DFT results

| Compound | System | Functional | Result |
|---|---|---|---|
| fluorinated monoclinic HfO2(001), with 7.6 bridging F per nm² | recoil ejection of O from the surface, kick 25° from the outward normal at a random open azimuth to the O atom, which has 2 O-Hf bonds to the surface and lies 0.21 Å below the highest atom, 1.06 nm² cell at 0 K, one trajectory after a recoil of 13.11 eV | r2SCAN molecular dynamics | restoring force on O at 5.13 fs 5.58 eV/Å; restoring force on O at 10.07 fs 6.36 eV/Å; restoring force on O at 16.87 fs 3.64 eV/Å; restoring force on O at 25.85 fs 2.24 eV/Å; restoring force on O at 37.25 fs 1.33 eV/Å; restoring force on O at 51.47 fs 0.54 eV/Å |
| aluminum (100) (clean starting surface, added oxygen coverage 3.1 nm⁻²) | recoil ejection of O from the surface, T = 0 K, cell area A = 1.27 nm², E_recoil = 10.07 eV, outward and ⊥ surface, outermost O bound to 3 substrate Al atoms, single trajectory | r2SCAN molecular dynamics | restoring force on O at 4.98 fs 4.09 eV/Å; restoring force on O at 10.54 fs 5.22 eV/Å; restoring force on O at 16.14 fs 3.84 eV/Å; restoring force on O at 24.48 fs 1.81 eV/Å; restoring force on O at 34.44 fs 1.25 eV/Å; restoring force on O at 44.01 fs 0.87 eV/Å |
| bare Cu₂O(111) slab | recoil ejection of O from the surface, individual trajectory of oxygen recoiling perpendicularly outward from 1.14 Å below the slab's highest atom, initial kinetic energy 7.456 eV, 4 O–Cu bonds to the surface, 0 K, 1.24 nm² cell | r2SCAN molecular dynamics | restoring force on O at 65.62 fs 0.47 eV/Å; restoring force on O at 86.62 fs 0.14 eV/Å |